{"compound": "Ge8SSe7", "space_group": "Pm, No. 6", "method": "LDA+SOC", "hole effective mass m_h* harmonically averaged over directions [m_e]": 0.403}
{"compound": "Sr2ZrPbO6", "space_group": "C2/m, No. 12", "method": "DFT-LDA", "hole effective mass m_h* harmonically averaged over directions [m_e]": 2.224}